First-principles data

Ru(0001)-(2×2) with 0.25 ML of O in hcp sites, C atom (bonded to 3 H and C; 2.4 Å above the adsorbate-free surface's top heavy atom) of intact adsorbed Si(OEt)4, θ = 0.99 nm⁻² by PBEsol ΔSCF on r²SCAN+rVV10 geometries (remark: not checked against measurements; the hole is probably overscreened in this small cell) → core-level C 1s binding-energy shift (relative to C bonded to 3 H and C in gaseous Si(OEt)4, after adding the adsorbate-free surface's work function) -0.42 eV
NiCp2 adsorbed on amorphous SiO2 with 4.1 OH per nm², non-dissociative adsorption, θ = 0.69 nm⁻² by r²SCAN+rVV10 (remark: one small patch, and a learned potential made the glass; the surface is metastable, as it has a lower form) → energy cost of deforming the surface to its adsorbed geometry 0.12 eV, adsorbate contribution to the deformation energy 0.02 eV, interaction energy of the deformed adsorbate and surface -0.99 eV, nonlocal correlation contribution to the adsorption energy (dispersion) -0.49 eV
non-crystalline InGaZnO4, O atom (bonded to 1 In and 3 Zn; 2.74 Å from the defect) at interstitial H (charge -1; as H on metal; nearest metals In at 1.9 Å, In at 2.0 Å, Zn at 3.3 Å, Zn at 3.3 Å and Ga at 3.3 Å) by HSE06 on r²SCAN geometries (remark: such values missed their lab check; a learned potential made the glass; usually not the lowest form at this charge) → ¹⁷O quadrupole coupling constant (C_Q) 1.64 MHz
CH3C(O)CHO(a) → CH3C(O)CO(a) + H(a) on the Cu(111) facet by rev-vdW-DF2 (remark: not checked against measurements) → reaction energy with each species adsorbed separately 0.52 eV
2H-MoS2 (P63/mmc), Mg on Mo's site by DD-RSH-CAM → nearest-neighbour distance dNN of Mg (neighbour: S), charge 0 2.47 Å, magnitude of the Mg displacement from its lattice site for defect charge 0 0.01 Å, nearest-neighbour distance dNN of Mg (neighbour: S), charge -1 2.47 Å, magnitude of the Mg displacement from its lattice site for defect charge -1 0.02 Å, nearest-neighbour distance dNN of Mg (neighbour: S), charge -2 2.47 Å, magnitude of the Mg displacement from its lattice site for defect charge -2 0.02 Å
potarite (PdHg) (P4/mmm), r2SCAN structure by PBEsol → average carrier speed at the Fermi level 10.8 ×10⁵ m/s
loss of SH from Zr(SH)2 to give Zr(SH) in the gas phase by PBE0-D3(BJ)//ωB97X-D3(BJ) (remark: not checked against measurements; a ground state's spin is unsure) → 0 K bond dissociation energy 4.03 eV
O vacancy with added H and F near the a-Al2O3/a-In3GaZn2O8 interface, 0.4 angstroms inside the Al2O3 (amorphous) from interface 1 by HSE06 (remark: one site in one model; shallow levels aren't counted) → stable defect charge from VBM to CBM of amorphous In3GaZn2O8 2 e
Cu impurity at the bcc-Mo Σ19(116)[1-10] STGB, one impurity atom per 0.61 nm² by RPBE (remark: the same calculation in r2SCAN missed its lab check) → E_seg at the most favorable segregation site, relative to a substitutional site in bulk Mo (negative if bound) -1.16 eV
anatase polymorph of TiO2, (112)-oriented film under +2% biaxial strain, space group C2/c by r²SCAN+rVV10 (remark: not checked against measurements) → strain energy with respect to the stress-free structure 20.4 meV per formula unit, ⟨σ∥⟩ (tension positive) 4.7 GPa
amorphous Al2O3 film surface with an areal OH density of 7.2/nm², Mo(CO)6 adsorbed on a full inhibitor layer of aniline (bound by aniline + OH* → C6H6N* + H2O; 4.5 per nm²), A = 1.11 nm², P = 10 Pa by transition-state theory on rev-vdW-DF2//r²SCAN+rVV10 (remark: not checked against measurements; one patch of a glass that a learned potential made; the slab has a lower form; with estimated vibrations) → common logarithm of the fraction of sites occupied by the intact molecule at equilibrium at 250 °C, disregarding reactions -10.6
layered hexagonal (held flat) Al0.67Sc0.33N with Ga on 16.7% of the cation sites, clamped to the wurtzite phase's (0001) plane at -2% biaxial strain, one quasi-random Al24Sc16Ga8N48 cell by HSE06 on r²SCAN+rVV10 geometries (remark: not checked against measurements) → highest occupied level with respect to that of the wurtzite film, using the anions for alignment 1.43 eV, lowest unoccupied level with respect to that of the wurtzite film, using the anions for alignment -0.53 eV
gaseous RuOBr⁻, quintet, anion of: bromooxoruthenium by r²SCAN-D4//ωB97X-D3(BJ) → triplet–quintet electronic energy gap, E(triplet) − E(quintet) 0.47 eV
free-standing 2H-WTe2 monolayer with an adsorbed O atom by r²SCAN+rVV10 (remark: the same atoms are lower as another defect; such values missed their lab check) → E(0/-) - E_VBM 1.38 eV, E_CBM - E(0/-) -0.20 eV, (0/-1) charge transition level relative to the vacuum level -3.50 eV
initially bare AlN(10-10), after replacing 3.2 N per nm² by 3 F each, reaction N(surface) + 3 HF(g) → 3 F(surface) + NH3(g), 0.93 nm² cell by r²SCAN+rVV10 (remark: not checked against measurements) → average reaction energy from zero to this coverage -6.21 eV, mean reaction energy between 2.2 nm⁻² and this coverage -5.32 eV
N2H4* → 2 NH2* on Rh(211) by RPBE//rev-vdW-DF2 → activation energy from the adsorbed reactant 0.26 eV, transition-state energy referenced to the vapor-phase reactant -0.67 eV